Relaxed structures from a DFT study of an O vacancy near the interface of Al2O3 on As-terminated GaAs(001)

They can include metastable forms and reference structures, such as a clean host or a free molecule. Learned potentials proposed many of the starting structures, and made any amorphous part.

A periodic cell (Al56As56Ga48H4O77, charge +1, net moment 1 μB), relaxed in r2SCAN:
241
Lattice="11.3358 0 0 0 11.3358 0 -0.0883 -0.3394 31.3893" pbc="T T T"
As 9.623 3.438 0.046
As 1.184 6.558 0.229
As 1.366 0.795 0.253
As 3.728 3.561 0.333
As 7.535 7.256 0.252
H 0.127 5.488 0.446
As 10.351 10.097 0.464
As 4.928 10.161 0.768
As 6.626 0.6 0.933
Ga 8.622 5.293 1.393
Ga 11.276 2.515 1.543
Ga 2.761 5.317 1.709
Ga 0.006 8.188 1.679
Ga 5.483 2.696 1.796
Ga 5.967 8.196 1.872
Ga 2.898 11.129 1.852
Ga 8.665 10.906 2.013
As 7.153 4.009 3.016
As 4.295 6.782 3.039
As 1.356 3.886 3.125
As 9.922 6.72 3.062
As 1.5 9.558 3.128
As 10.006 1.179 3.218
As 4.228 1.211 3.318
As 7.213 9.565 3.432
Ga 8.52 2.592 4.541
Ga -0.007 5.343 4.522
Ga 5.709 5.369 4.484
Ga 2.905 8.161 4.546
Ga 0.077 11.007 4.555
Ga 2.768 2.592 4.657
Ga 8.628 8.071 4.672
Ga 5.694 11.065 4.661
As 1.461 6.743 5.946
As 1.428 1.089 6.033
As 7.143 1.156 6
As 4.286 3.992 5.975
As 9.927 3.968 6.002
As 7.099 6.724 6.014
As 4.27 9.601 6.005
As 10.015 9.587 6.003
Ga 0 2.517 7.405
Ga 5.693 2.559 7.388
Ga 8.516 5.34 7.438
Ga 2.87 5.376 7.408
Ga 0.081 8.166 7.391
Ga 5.705 8.194 7.4
Ga 2.864 11.021 7.431
Ga 8.559 11.022 7.385
As 4.296 1.126 8.814
As 9.944 1.099 8.839
As 1.443 3.932 8.812
As 7.099 3.934 8.849
As 4.282 6.798 8.833
As 9.962 6.777 8.809
As 1.452 9.585 8.834
As 7.13 9.611 8.812
Ga 2.872 2.531 10.231
Ga 8.519 2.513 10.245
Ga 0.016 5.341 10.22
Ga 5.705 5.387 10.233
Ga 8.545 8.183 10.224
Ga 0.017 10.985 10.23
Ga 5.723 11.051 10.218
Ga 2.863 8.196 10.255
As 1.446 1.074 11.614
As 4.292 3.982 11.643
As 1.439 6.742 11.648
As 4.29 9.644 11.631
As 7.141 1.095 11.685
As 9.895 3.973 11.658
As 7.145 6.769 11.673
As 9.921 9.59 11.678
Ga -0.03 2.475 12.948
Ga 5.765 2.611 13.022
Ga -0.03 8.103 13.039
Ga 5.73 8.244 13
Ga 2.868 5.365 13.085
Ga 2.881 11.046 13.062
Ga 8.528 10.999 13.141
Ga 8.502 5.353 13.179
As 4.328 1.237 14.396
As 1.395 3.844 14.355
As 1.437 9.512 14.385
As 9.981 1.122 14.476
As 4.366 6.837 14.45
As 7.095 3.911 14.643
As 9.946 6.76 14.613
As 7.059 9.569 14.55
Ga 5.72 -0.141 15.831
Ga 2.928 2.651 15.832
Ga 2.886 8.198 15.838
Ga 0.058 10.919 15.786
Ga 11.289 5.099 15.857
Ga 8.589 2.452 16.046
Ga 5.575 5.349 15.989
Ga 8.53 8.221 16.043
As 1.97 6.138 16.971
As 1.934 0.669 17.084
As 9.538 10.148 17.076
As 3.777 10.241 17.089
As 10.217 3.616 17.449
As 3.739 4.402 17.403
As 7.072 1.041 17.522
As 7.122 6.664 17.496
H 5.982 2.138 17.716
H 1.571 6.434 18.388
Al 8.787 5.203 18.583
Al 10.04 9.806 19.32
Al 1.217 0.733 19.418
Al 4.377 10.201 19.431
Al 6.345 7.359 19.696
O 9.812 6.038 19.757
O 0.396 10.557 19.75
O 5.292 8.785 19.998
O 5.284 0.295 20.125
O 8.175 4.31 20.108
O 10.764 8.369 20.085
O 2.903 9.499 20.133
O 8.411 10.088 20.108
O 0.143 1.938 20.247
Al 7.255 0.08 20.272
O 2.604 1.751 20.268
O 4.878 6.381 20.285
O 2.006 7.251 20.358
Al 1.15 8.971 20.353
O 8.184 1.582 20.521
O 5.349 3.244 20.518
Al 1.452 3.167 20.567
Al 3.734 7.865 20.56
Al 4.341 1.699 20.686
Al 7.192 3.054 20.719
O 0.311 4.504 20.849
O 2.725 4.468 20.839
O 7.721 7.639 20.773
Al 9.839 4.692 20.997
Al 4.453 4.827 20.964
Al 9.536 7.353 20.966
Al 1.497 5.773 21.137
Al 9.946 1.6 21.161
Al 7.799 9.167 21.796
O 10.253 0.198 22.07
O 9.689 3.148 22.052
O 7.159 10.876 22.1
O 9.688 5.986 22.234
O 0.972 9.141 22.161
O 9.477 8.778 22.268
O 3.688 7.834 22.359
O 4.415 1.783 22.469
O 7.009 3.035 22.508
Al 10.76 9.966 22.567
O 4.727 4.817 22.738
O 1.337 6.391 22.788
Al 5.343 3.182 23.032
Al 2.045 8.037 23.044
O 4.043 10.328 22.966
O 6.617 8.52 23.103
Al 4.882 8.868 23.177
Al 8.549 2.994 23.4
Al 4.17 0.504 23.689
Al 7.405 0.048 23.781
O 1.661 3.64 23.883
Al 9.495 5.929 23.965
O 8.533 1.41 24.123
Al 1.356 5.304 24.211
O 11.029 10.331 24.29
O 8.498 4.441 24.385
O 5.809 0.407 24.524
O 8.618 7.357 24.474
O 2.823 1.014 24.729
O 5.112 3.369 24.723
Al 4.554 5.178 24.663
O 2.032 8.637 24.722
O 8.565 10.347 24.659
Al 1.501 2.205 24.78
O 11.004 5.58 24.849
Al 6.708 7.66 24.761
Al 9.894 0.36 24.865
O 11.136 1.718 24.872
O 2.904 5.939 24.859
O 4.924 8.269 24.861
O 6.232 5.933 25.041
Al 9.03 8.807 25.427
Al 0.675 9.546 25.486
Al 7.504 4.901 25.826
Al 3.526 8.802 25.801
Al 5.534 0.077 26.26
O 7.441 8.5 26.265
O 10.635 8.687 26.348
O 4.056 10.434 26.286
Al 4.984 3.222 26.469
O 4.163 4.749 26.522
Al 2.734 0.43 26.558
Al 10.723 5.192 26.641
O 8.881 5.696 26.64
O 1.494 10.555 26.551
O 9.991 0.469 26.704
Al 11.026 1.956 26.7
O 1.563 2.142 26.651
Al 2.84 5.881 26.756
O 4.542 1.513 26.852
O 6.662 3.73 26.897
O 1.135 5.492 26.975
O 6.961 -0.114 27.117
O 10.386 3.522 27.098
O 3.235 7.624 27.051
Al 7.54 8.434 27.999
Al 10.992 8.621 28.194
Al 8.73 5.791 28.424
Al 10.194 0.196 28.476
O 2.579 0.73 28.504
Al 1.721 2.438 28.517
O 7.237 6.758 28.456
O 11.172 1.698 28.607
O 3.498 3.017 28.626
O 10.483 5.665 28.588
O 9.243 8.541 28.642
Al 6.797 3.594 28.73
O 1.02 7.608 28.669
Al 6.891 0.127 28.834
Al 4.411 1.433 28.775
Al 2.918 7.724 28.827
O 0.076 10.254 28.794
Al 0.981 5.732 28.938
O 2.888 5.81 28.855
O 6.202 1.968 28.99
O 8.418 4.154 28.952
O 5.064 -0.185 29.103
Al 10.404 3.569 29.105
O 0.908 3.89 29.154
O 8.678 -0.108 29.307
O 5.58 4.82 29.298
O 6.893 9.459 29.309
O 4.719 7.725 29.418
O 2.932 9.437 29.387
Al 1.72 10.733 29.461
Al 3.858 4.439 29.651
Al 6.011 6.515 29.771
Al 4.779 9.524 29.789
Al 8.606 9.516 30.151
H 6.848 0.502 30.855

A periodic cell (Al56As56Ga48H4O77, charge +2), relaxed in r2SCAN:
241
Lattice="11.3358 0 0 0 11.3358 0 -0.0883 -0.3394 31.3893" pbc="T T T"
As 9.624 3.41 -0.002
As 3.665 3.386 0.157
As 1.173 6.48 0.234
As 7.595 7.327 0.225
As 0.963 0.426 0.281
H 0.1 5.43 0.468
As 10.416 10.002 0.502
As 4.884 10.132 0.739
As 6.617 0.545 0.91
Ga 8.634 5.279 1.357
Ga 11.218 2.482 1.552
Ga 2.752 5.186 1.635
Ga 5.434 2.64 1.723
Ga 0.101 8.07 1.774
Ga 5.954 8.167 1.847
Ga 2.805 11.026 1.845
Ga 8.667 10.897 2.048
As 7.119 3.969 2.947
As 4.293 6.695 2.972
As 1.355 3.812 3.103
As 9.903 6.671 3.068
As 9.996 1.154 3.245
As 1.501 9.485 3.204
As 4.169 1.161 3.256
As 7.204 9.523 3.417
Ga 8.47 2.568 4.532
Ga -0.005 5.287 4.517
Ga 5.703 5.317 4.462
Ga 2.931 8.058 4.558
Ga 0.057 10.965 4.6
Ga 5.662 11.031 4.631
Ga 2.763 2.537 4.66
Ga 8.609 8.03 4.685
As 1.423 1.05 6.047
As 7.108 1.119 5.985
As 9.91 3.923 5.986
As 4.277 3.951 5.962
As 1.453 6.682 5.95
As 7.082 6.674 6.005
As 4.271 9.547 5.99
As 9.991 9.543 6.017
Ga -0.015 2.481 7.418
Ga 5.677 2.525 7.397
Ga 2.865 5.325 7.423
Ga 8.511 5.302 7.443
Ga 0.075 8.124 7.402
Ga 5.702 8.153 7.41
Ga 2.862 10.97 7.44
Ga 8.534 10.991 7.393
As 4.287 1.088 8.818
As 9.926 1.065 8.844
As 1.431 3.896 8.823
As 9.953 6.742 8.815
As 4.272 6.761 8.838
As 1.445 9.544 8.84
As 7.119 9.576 8.822
As 7.091 3.899 8.851
Ga 2.862 2.494 10.249
Ga 0.011 5.317 10.242
Ga 5.7 5.357 10.249
Ga 8.541 8.154 10.243
Ga 0.009 10.952 10.244
Ga 5.715 11.022 10.239
Ga 8.509 2.484 10.263
Ga 2.859 8.162 10.276
As 1.438 1.042 11.629
As 4.281 9.619 11.647
As 7.132 1.069 11.706
As 9.889 3.945 11.668
As 4.283 3.954 11.656
As 1.432 6.721 11.673
As 7.136 6.743 11.688
As 9.915 9.563 11.698
Ga -0.033 2.452 12.965
Ga 5.752 2.585 13.05
Ga 5.725 8.226 13.025
Ga 2.863 5.341 13.113
Ga -0.028 8.092 13.079
Ga 2.879 11.025 13.093
Ga 8.499 5.329 13.198
Ga 8.526 10.979 13.172
As 4.318 1.219 14.436
As 1.396 3.808 14.376
As 1.431 9.517 14.432
As 9.98 1.11 14.501
As 4.357 6.828 14.473
As 9.948 6.728 14.634
As 7.055 9.55 14.58
As 7.088 3.892 14.659
Ga 0.072 10.943 15.847
Ga 5.71 -0.16 15.875
Ga 2.917 2.628 15.888
Ga 11.289 5.056 15.882
Ga 2.878 8.191 15.878
Ga 5.568 5.333 16.007
Ga 8.59 2.446 16.072
Ga 8.536 8.193 16.065
As 1.97 6.106 16.977
As 9.532 10.138 17.08
As 3.755 10.253 17.136
As 1.91 0.705 17.224
As 3.753 4.391 17.43
As 10.219 3.577 17.493
As 7.131 6.642 17.509
As 7.076 1.037 17.564
H 5.987 2.13 17.762
H 1.532 6.388 18.386
Al 8.805 5.194 18.613
Al 10.056 9.868 19.324
Al 4.379 10.263 19.463
Al 1.205 0.891 19.63
Al 6.345 7.392 19.687
O 9.852 6.044 19.767
O 0.344 10.679 19.883
O 5.291 8.825 19.999
O 10.787 8.414 20.059
O 5.276 0.36 20.15
O 8.194 4.331 20.156
O 2.906 9.575 20.172
O 8.474 10.186 20.154
Al 7.26 0.139 20.277
O 4.893 6.419 20.309
O 2.018 7.326 20.281
Al 1.159 9.049 20.346
O 2.586 1.808 20.531
Al 3.737 7.909 20.542
O 8.183 1.624 20.649
O 0.161 1.954 20.649
O 5.356 3.306 20.557
Al 4.35 1.77 20.731
O 7.743 7.705 20.729
Al 7.185 3.11 20.802
Al 9.552 7.383 20.939
O 0.308 4.536 20.972
O 2.739 4.544 20.978
Al 9.847 4.711 21.038
Al 4.465 4.884 21.038
Al 1.488 5.833 21
Al 1.463 3.171 21.282
Al 9.907 1.62 21.382
Al 7.817 9.202 21.789
O 7.131 10.884 22.1
O 9.652 3.215 22.173
O 9.64 6.028 22.237
O 9.496 8.8 22.247
O 0.987 9.185 22.155
O 3.68 7.822 22.345
O 10.162 0.271 22.449
O 4.467 1.814 22.514
O 6.972 3.109 22.593
Al 10.772 9.961 22.589
O 1.301 6.444 22.685
O 4.769 4.864 22.815
Al 2.039 8.058 23.019
O 4.089 10.292 22.967
O 6.65 8.501 23.099
Al 5.322 3.214 23.156
Al 4.909 8.82 23.155
O 1.553 3.446 23.321
Al 8.493 3.049 23.484
Al 4.228 0.478 23.648
Al 7.408 0.075 23.768
Al 1.298 5.182 23.916
Al 9.49 5.921 23.958
O 8.48 1.461 24.17
O 11.058 10.243 24.32
O 5.827 0.428 24.515
O 8.483 4.478 24.47
O 8.687 7.376 24.494
Al 9.936 0.374 24.636
O 2.839 0.994 24.634
Al 1.52 2.159 24.578
O 8.584 10.359 24.586
Al 4.571 5.23 24.696
O 2.062 8.631 24.713
O 11.167 1.751 24.752
O 4.949 3.4 24.833
O 11.039 5.421 24.755
O 2.763 5.704 24.771
Al 6.767 7.667 24.754
O 4.928 8.197 24.839
O 6.276 5.955 25.056
Al 9.093 8.859 25.393
Al 0.73 9.547 25.526
Al 3.564 8.818 25.764
Al 7.491 4.931 25.904
Al 5.572 0.117 26.245
O 7.49 8.545 26.247
O 4.109 10.435 26.238
O 10.682 8.675 26.365
Al 2.821 0.47 26.469
O 1.615 2.222 26.494
O 4.203 4.992 26.546
O 1.556 10.617 26.547
O 10.034 0.479 26.563
Al 11.049 1.965 26.576
Al 4.804 3.331 26.631
Al 10.727 5.172 26.579
Al 2.739 5.935 26.629
O 8.931 5.721 26.673
O 4.513 1.489 26.827
O 6.568 3.788 26.949
O 1.077 5.559 27.014
O 3.156 7.648 26.994
O 6.996 -0.069 27.104
O 10.409 3.517 27.053
Al 7.576 8.451 27.976
Al 11.005 8.609 28.182
Al 10.22 0.221 28.325
Al 1.737 2.482 28.363
O 3.637 3.137 28.357
O 7.258 6.774 28.429
O 2.582 0.836 28.55
O 11.249 1.688 28.478
Al 8.756 5.798 28.46
O 10.49 5.589 28.691
O 1.013 7.618 28.712
O 9.275 8.523 28.651
O 0.062 10.261 28.717
Al 6.914 0.144 28.817
Al 4.427 1.458 28.781
Al 6.782 3.616 28.752
Al 2.913 7.735 28.785
O 8.41 4.153 28.94
O 2.875 5.857 28.915
O 6.208 1.977 29.004
Al 0.987 5.744 28.955
O 5.075 -0.175 29.072
Al 10.441 3.604 29.061
O 0.975 3.88 29.115
O 8.748 -0.071 29.253
O 2.919 9.473 29.314
O 6.967 9.503 29.289
O 5.593 4.867 29.374
O 4.735 7.772 29.353
Al 1.691 10.756 29.368
Al 3.856 4.468 29.586
Al 6.034 6.578 29.741
Al 4.74 9.556 29.752
Al 8.681 9.586 30.078
H 6.858 0.445 30.834

A periodic cell (Al56As56Ga48H4O77), relaxed in r2SCAN:
241
Lattice="11.3358 0 0 0 11.3358 0 -0.0883 -0.3394 31.3893" pbc="T T T"
As 9.637 3.534 0.065
As 1.166 6.584 0.249
As 3.632 3.576 0.251
As 7.533 7.326 0.347
As 0.869 0.449 0.412
H 0.099 5.514 0.44
As 10.326 10.066 0.58
As 4.857 10.199 0.788
As 6.567 0.632 0.94
Ga 8.577 5.318 1.422
Ga 11.172 2.559 1.624
Ga 5.38 2.729 1.742
Ga 2.721 5.309 1.692
Ga 0.048 8.108 1.797
Ga 5.904 8.214 1.903
Ga 2.754 11.069 1.909
Ga 8.581 10.98 2.099
As 7.076 4.006 3.007
As 1.327 3.892 3.148
As 9.861 6.716 3.116
As 4.241 6.776 3.055
As 4.133 1.22 3.285
As 9.945 1.208 3.298
As 1.448 9.514 3.251
As 7.153 9.578 3.466
Ga 5.659 5.365 4.496
Ga 8.417 2.61 4.577
Ga 11.286 5.333 4.554
Ga 2.875 8.107 4.618
Ga 0.011 11.008 4.624
Ga 2.723 2.594 4.681
Ga 8.57 8.08 4.711
Ga 5.612 11.085 4.661
As 7.062 1.157 6.022
As 4.24 3.992 5.994
As 9.867 3.963 6.018
As 1.407 6.717 5.995
As 7.046 6.718 6.031
As 4.225 9.6 6.025
As 9.952 9.584 6.046
As 1.386 1.093 6.061
Ga 11.28 2.513 7.427
Ga 5.635 2.562 7.42
Ga 2.824 5.357 7.447
Ga 0.031 8.159 7.426
Ga 5.66 8.191 7.424
Ga 8.491 11.025 7.411
Ga 8.469 5.339 7.462
Ga 2.816 11.014 7.459
As 4.248 1.12 8.833
As 1.392 3.917 8.831
As 4.236 6.792 8.847
As 9.915 6.769 8.829
As 7.081 9.604 8.83
As 9.89 1.094 8.851
As 7.055 3.929 8.865
As 1.408 9.577 8.853
Ga -0.027 5.332 10.243
Ga 8.501 8.177 10.244
Ga 5.676 11.046 10.24
Ga 11.304 10.978 10.248
Ga 2.822 2.519 10.256
Ga 8.473 2.508 10.267
Ga 5.662 5.384 10.253
Ga 2.82 8.187 10.278
As 1.402 1.06 11.623
As 4.247 3.975 11.646
As 4.249 9.636 11.64
As 7.1 1.082 11.695
As 9.855 3.964 11.666
As 1.402 6.728 11.658
As 7.102 6.765 11.679
As 9.882 9.577 11.687
Ga 11.268 2.466 12.96
Ga 5.718 2.599 13.028
Ga 5.692 8.24 13.017
Ga 2.836 5.358 13.108
Ga 11.272 8.09 13.053
Ga 2.839 11.034 13.078
Ga 8.462 5.349 13.187
Ga 8.489 10.982 13.158
As 4.286 1.224 14.393
As 1.366 3.828 14.354
As 1.407 9.491 14.387
As 9.947 1.104 14.468
As 4.337 6.835 14.459
As 7.054 3.906 14.62
As 9.914 6.745 14.612
As 7.027 9.551 14.563
Ga 5.687 -0.144 15.834
Ga 2.886 2.629 15.849
Ga 0.033 10.907 15.785
Ga 11.253 5.075 15.861
Ga 2.863 8.199 15.865
Ga 8.546 2.448 16.02
Ga 5.545 5.332 15.995
Ga 8.504 8.194 16.067
As 1.941 6.124 16.959
As 1.885 0.652 17.079
As 9.517 10.127 17.072
As 3.751 10.244 17.106
As 10.198 3.558 17.413
As 3.717 4.391 17.394
As 7.048 1.054 17.485
As 7.132 6.605 17.499
H 5.957 2.152 17.649
H 1.548 6.416 18.378
Al 8.803 5.129 18.604
Al 10.06 9.773 19.314
Al 1.209 0.726 19.438
Al 4.38 10.152 19.467
Al 6.355 7.298 19.703
O 0.414 10.499 19.747
O 9.861 5.957 19.752
O 10.769 8.31 20.041
O 5.302 8.722 19.986
O 5.327 0.244 20.121
O 8.196 4.254 20.114
O 2.91 9.391 20.1
O 8.434 10.069 20.107
O 2.639 1.583 20.232
Al 7.249 0.031 20.34
O 0.078 1.829 20.255
O 4.908 6.308 20.297
Al 1.163 8.885 20.326
O 2.018 7.141 20.356
O 5.379 3.217 20.463
Al 3.74 7.772 20.547
O 8.156 1.538 20.561
Al 4.356 1.68 20.645
O 7.755 7.597 20.741
Al 7.186 3.029 20.756
O 0.333 4.381 20.929
O 2.778 4.356 20.949
Al 9.565 7.282 20.942
Al 9.895 4.619 21.013
Al 4.475 4.759 21.019
Al 1.541 5.624 21.128
Al 9.936 1.531 21.202
Al 1.429 2.862 21.161
Al 7.84 9.106 21.797
O 9.664 3.097 22.064
O 0.996 9.061 22.13
O 7.192 10.805 22.123
O 10.184 0.142 22.182
O 9.666 5.934 22.231
O 9.518 8.71 22.247
O 3.719 7.767 22.348
O 4.494 1.777 22.425
Al 10.799 9.898 22.543
O 6.989 3.038 22.552
O 4.783 4.789 22.793
O 1.346 6.317 22.774
O 4.177 10.276 22.833
Al 2.07 7.947 23.018
O 6.668 8.437 23.09
Al 4.934 8.794 23.142
Al 5.34 3.144 23.162
Al 8.539 2.997 23.408
Al 4.211 0.448 23.569
Al 1.475 2.187 23.682
Al 7.451 0.049 23.778
Al 9.491 5.926 23.962
O 8.559 1.418 24.124
Al 1.372 5.353 24.28
O 11.09 10.269 24.257
O 5.845 0.473 24.442
O 2.769 1.01 24.441
O 8.51 4.427 24.415
O -0.065 1.695 24.548
O 1.702 3.713 24.464
O 8.657 7.367 24.501
O 8.629 10.357 24.647
Al 10.001 0.378 24.69
Al 4.564 5.21 24.685
O 2.075 8.644 24.665
O 5.022 3.385 24.841
O 2.937 6.091 24.82
Al 6.76 7.652 24.782
O 11.002 5.674 24.86
O 4.976 8.265 24.857
O 6.275 5.934 25.054
Al 9.094 8.828 25.419
Al 0.755 9.555 25.462
Al 3.554 8.858 25.74
Al 7.476 4.849 25.849
O 4.088 10.509 26.041
Al 5.54 0.16 26.17
Al 2.717 0.536 26.187
Al -0.008 2.092 26.277
O 7.525 8.507 26.311
O 10.705 8.727 26.346
O 4.19 4.953 26.535
O 1.643 10.52 26.53
O 10.238 0.641 26.551
Al 4.76 3.3 26.64
Al 10.769 5.208 26.61
O 8.888 5.622 26.66
Al 2.846 6.034 26.672
O 4.449 1.47 26.814
O 1.669 1.912 26.832
O 6.979 -0.022 27.017
O 10.606 3.505 27.005
O 6.558 3.751 26.952
O 1.157 5.642 26.985
O 3.239 7.749 27.059
Al 7.67 8.441 28.04
Al 11.09 8.722 28.152
Al 10.317 0.392 28.311
O 3.751 3.131 28.408
Al 8.767 5.689 28.426
Al 1.684 2.389 28.57
O 10.52 5.588 28.608
O 7.374 6.784 28.559
Al 6.929 0.151 28.732
Al 6.789 3.57 28.739
O 1.038 7.664 28.711
O 9.375 8.627 28.655
O 0.12 10.374 28.747
Al 4.404 1.408 28.755
O 11.2 1.807 28.84
Al 2.938 7.784 28.83
O 8.451 4.05 28.921
Al 1.029 5.776 28.899
O 2.926 5.908 28.914
O 5.103 -0.231 29.003
O 6.212 1.93 29.017
O 2.627 0.922 29.085
Al 10.531 3.545 29.079
O 8.791 0.061 29.157
O 1.047 3.948 29.158
O 7.095 9.57 29.3
O 5.652 4.878 29.386
O 4.792 7.813 29.403
O 2.906 9.481 29.455
Al 3.901 4.489 29.573
Al 1.704 10.795 29.573
Al 6.074 6.584 29.805
Al 4.722 9.585 29.806
Al 8.809 9.771 29.985
H 6.856 0.437 30.869

A periodic cell (Al56As56Ga48H4O77, charge +1, net moment 1 μB), relaxed in r2SCAN:
241
Lattice="11.3358 0 0 0 11.3358 0 -0.0883 -0.3394 31.3893" pbc="T T T"
As 9.642 3.528 0.08
As 3.632 3.565 0.265
As 1.173 6.578 0.261
As 0.874 0.443 0.429
H 0.104 5.509 0.449
As 7.541 7.323 0.359
As 10.334 10.058 0.595
As 4.864 10.194 0.801
As 6.573 0.626 0.954
Ga 8.583 5.314 1.43
Ga 11.179 2.552 1.634
Ga 2.726 5.302 1.702
Ga 5.386 2.723 1.75
Ga 0.054 8.101 1.807
Ga 5.91 8.209 1.913
Ga 2.761 11.062 1.92
Ga 8.587 10.973 2.11
As 7.083 4 3.015
As 9.867 6.709 3.125
As 4.248 6.769 3.063
As 1.333 3.886 3.158
As 4.14 1.214 3.295
As 9.951 1.201 3.309
As 1.456 9.507 3.26
As 7.159 9.572 3.477
Ga 5.666 5.357 4.498
Ga 8.422 2.604 4.579
Ga 11.292 5.326 4.559
Ga 2.882 8.099 4.622
Ga 0.019 11 4.628
Ga 2.729 2.588 4.686
Ga 8.577 8.073 4.715
Ga 5.617 11.079 4.665
As 7.069 1.149 6.026
As 4.247 3.984 6
As 9.873 3.955 6.023
As 1.413 6.71 6
As 7.052 6.71 6.037
As 4.231 9.593 6.029
As 1.394 1.086 6.067
As 9.962 9.574 6.052
Ga 11.286 2.507 7.424
Ga 5.641 2.554 7.419
Ga 2.83 5.349 7.445
Ga 0.04 8.149 7.429
Ga 5.666 8.184 7.42
Ga 8.499 11.016 7.404
Ga 8.475 5.331 7.461
Ga 2.824 11.007 7.458
As 4.255 1.112 8.836
As 9.898 1.084 8.848
As 1.399 3.91 8.833
As 4.242 6.785 8.847
As 9.923 6.755 8.835
As 7.09 9.595 8.828
As 7.06 3.922 8.868
As 1.418 9.569 8.858
Ga -0.02 5.318 10.244
Ga 5.665 5.376 10.246
Ga 8.505 8.166 10.234
Ga -0.023 10.974 10.237
Ga 5.687 11.036 10.229
Ga 2.83 2.515 10.25
Ga 8.48 2.494 10.254
Ga 2.832 8.18 10.278
As 1.413 1.05 11.62
As 4.252 3.97 11.647
As 4.273 9.624 11.644
As 7.105 1.076 11.692
As 9.864 3.933 11.669
As 1.41 6.721 11.661
As 7.11 6.753 11.675
As 9.889 9.569 11.676
Ga 11.292 2.451 12.966
Ga 5.724 2.594 13.019
Ga 11.274 8.089 13.04
Ga 5.703 8.214 13.02
Ga 2.842 5.353 13.103
Ga 2.866 11.036 13.059
Ga 8.497 10.966 13.132
Ga 8.459 5.318 13.161
As 4.283 1.233 14.391
As 1.365 3.833 14.358
As 1.434 9.486 14.36
As 9.922 1.097 14.47
As 4.339 6.83 14.466
As 7.049 3.903 14.619
As 9.914 6.716 14.578
As 7.02 9.578 14.565
Ga 0.113 10.985 15.715
Ga 5.666 -0.127 15.84
Ga 2.891 2.646 15.845
Ga 11.252 5.075 15.867
Ga 2.872 8.204 15.869
Ga 8.551 2.471 16.013
Ga 5.533 5.321 15.999
Ga 8.41 8.094 15.986
As 1.936 6.134 16.965
As 9.898 9.691 17.032
As 1.908 0.67 17.093
As 3.754 10.248 17.123
As 7.137 0.98 17.447
As 10.203 3.555 17.419
As 3.703 4.4 17.405
As 7.121 6.578 17.517
H 6.131 2.094 17.765
H 1.544 6.429 18.384
Al 8.814 5.123 18.624
Al 10.07 9.803 19.401
Al 1.23 0.731 19.453
Al 4.39 10.152 19.492
Al 6.353 7.295 19.726
O 0.436 10.497 19.721
O 9.865 5.96 19.77
O 5.305 8.717 19.997
O 5.356 0.243 20.127
O 8.2 4.253 20.127
O 10.769 8.321 20.077
O 2.917 9.391 20.116
O 8.43 10.076 20.063
O 2.659 1.569 20.243
O 0.092 1.843 20.24
O 4.912 6.302 20.315
Al 1.174 8.883 20.346
Al 7.258 0.015 20.389
O 2.02 7.139 20.367
O 5.385 3.213 20.472
O 8.146 1.536 20.552
Al 3.742 7.768 20.567
Al 4.371 1.673 20.67
Al 7.189 3.029 20.777
O 7.756 7.598 20.758
O 0.335 4.382 20.948
O 2.779 4.352 20.962
Al 9.899 4.618 21.036
Al 4.478 4.752 21.043
Al 9.568 7.277 20.97
Al 9.944 1.534 21.183
Al 1.432 2.863 21.181
Al 1.544 5.623 21.15
Al 7.827 9.067 21.854
O 10.197 0.089 22.057
O 9.664 3.084 22.067
O 0.998 9.059 22.146
O 7.219 10.777 22.146
O 9.658 5.927 22.253
O 9.513 8.7 22.271
O 4.506 1.768 22.445
O 3.714 7.764 22.365
O 6.997 3.022 22.57
Al 10.798 9.892 22.563
O 4.789 4.778 22.811
O 1.342 6.314 22.792
O 4.199 10.277 22.831
Al 2.066 7.941 23.042
O 6.656 8.415 23.119
Al 5.348 3.135 23.188
Al 4.924 8.785 23.172
Al 8.551 2.981 23.424
Al 4.215 0.439 23.592
Al 1.466 2.174 23.704
Al 7.459 0.031 23.808
Al 9.484 5.915 23.988
O 8.581 1.391 24.122
Al 1.37 5.351 24.304
O 11.094 10.304 24.262
O 8.509 4.409 24.433
O 5.855 0.465 24.46
O 2.767 1.004 24.454
O 1.705 3.709 24.459
O 8.646 7.357 24.522
O 11.262 1.692 24.583
Al 4.557 5.198 24.71
O 2.068 8.647 24.68
O 8.635 10.341 24.683
Al 9.994 0.373 24.776
O 2.936 6.089 24.839
Al 6.746 7.636 24.818
O 5.022 3.374 24.862
O 10.997 5.666 24.879
O 4.964 8.257 24.881
O 6.27 5.919 25.075
Al 9.081 8.807 25.455
Al 0.749 9.566 25.471
Al 3.543 8.86 25.766
Al 7.473 4.834 25.871
O 4.09 10.51 26.044
Al 5.544 0.156 26.192
Al 2.722 0.537 26.205
Al -0.003 2.091 26.315
O 7.51 8.494 26.336
O 10.703 8.733 26.354
O 1.647 10.518 26.541
O 10.237 0.64 26.595
O 4.185 4.943 26.552
Al 10.766 5.204 26.634
Al 4.758 3.292 26.664
O 8.884 5.614 26.676
Al 2.846 6.031 26.697
O 4.45 1.463 26.833
O 1.678 1.914 26.851
O 6.988 -0.024 27.033
O 10.603 3.503 27.029
O 6.555 3.739 26.973
O 1.156 5.636 26.996
O 3.236 7.747 27.079
Al 7.663 8.431 28.066
Al 11.09 8.719 28.168
Al 10.321 0.388 28.355
O 3.746 3.123 28.427
Al 8.766 5.68 28.445
Al 1.7 2.39 28.593
O 10.519 5.587 28.621
O 7.373 6.773 28.578
O 1.038 7.66 28.725
O 9.373 8.625 28.666
Al 6.933 0.145 28.751
Al 4.406 1.399 28.777
Al 6.79 3.562 28.762
O 0.126 10.368 28.767
O 11.211 1.805 28.86
O 8.451 4.043 28.94
Al 1.028 5.774 28.915
O 2.927 5.902 28.922
Al 2.939 7.779 28.851
O 5.106 -0.241 29.01
O 6.211 1.922 29.037
O 2.632 0.913 29.103
Al 10.537 3.541 29.1
O 8.79 0.053 29.186
O 1.051 3.948 29.176
O 7.092 9.563 29.322
O 5.65 4.869 29.404
O 4.794 7.803 29.421
O 2.91 9.474 29.474
Al 3.898 4.484 29.591
Al 1.71 10.788 29.594
Al 6.073 6.574 29.825
Al 4.73 9.576 29.82
Al 8.806 9.759 30.008
H 6.857 0.433 30.883
